Simulation summary

According to HSE06 hybrid DFT, a neutral vacancy on the germanium sublattice (next to 4 Sn) in Ge5Sn3 (P-4m2) (32-atom cell, Sn-rich) (remark: doubtful: it includes the strain energy of another functional's geometry) has an E_f of 2.2 eV. According to HSE06 hybrid DFT, Co2GeZn (P4/mmm) has a DOS within ~0.2 eV of EF of 0.383 states/eV per atom and an average Fermi velocity of 2.659 10⁵ m/s.